Compound	Case	Method	Shortest bond length from Y to the ligand's carbonyl O [Å]	Longest bond length from Y to the ligand's carbonyl O [Å]	Y–OH distance [angstrom]	min. Y–water bond length [angstrom]	Longest Y–water bond distance [angstrom]
[Y(C5H7O2)(OH)(H2O)5]+ in aqueous media	square antiprismatic, singlet, ligand bound by 2 carbonyl O; ligand, in any protonation state: acetylacetonate	B3LYP-D4/C-PCM with no outer waters	2.303	2.334	2.201	2.443	2.500